[SevenNet-0 (machine-learned potential)] Mg3SnSi2O8 in C2/m, -1% biaxial strain in the (100) plane: cell volume per atom = 12.5 Å³ per atom
[LDA] intermetallic FeZn6 in Fm-3m, +3% biaxial strain in the (111) plane: cell volume per atom = 13.9 Å³ per atom
[HSE06] intermetallic Ca2NiGa3Al4 in P-4m2 (remark: without LO-TO splitting): top zone-centre optical mode = 345 cm-1
[LDA] ScPTe in P4/nmm: computed bandgap energy = 0.00 eV
[B3PW91] CCl3F3Sn in C2/m: computed bandgap energy = 5.74 eV
[SevenNet-0 (machine-learned potential)] Fe5Al2 in R-3m: bulk modulus B = 141 GPa
[r²SCAN] intermetallic Co2Cu3In5 in P3m1, at 12 GPa: cell volume per atom = 15.8 Å³ per atom
[BEEF-vdW] stannite-type Cu2CdSnTe4, -1.2% biaxial strain in the (110) plane: computed bandgap energy = 0.00 eV
[PBEsol] Sr2Au3Ag4 in Fmmm, on the lattice of Sr2Pd3Ag4: density of states N(E) averaged over approximately EF ± 0.2 eV = 0.315 states/eV per atom
[r²SCAN] LiTaS3 in Pnma, +2% biaxial strain in the (010) plane: reciprocal of the direction-averaged inverse hole effective mass = 1.317 mₑ
[LDA] TaSiCSn in Pmm2: computed bandgap energy = 0.00 eV
[SevenNet-0 (machine-learned potential)] lead tin magnesium selenide (PbSnMgSe3) in Imm2: lowest optical-branch frequency at the BZ center (negative for an imaginary mode) = 24.08 cm-1